Simulation summary

Formula & Symmetry & System & Functional & Remark & Ideal shear strength τ_max (first peak of true stress vs. strain) [GPa] \\
\hline
Si & Fd-3m, No. 227 & under (111)[-1-12] shear, all other stress components relaxed & RPBE & the same calculation in r2SCAN missed its lab check; in r2SCAN an instability sets in before the peak & 11.8 \\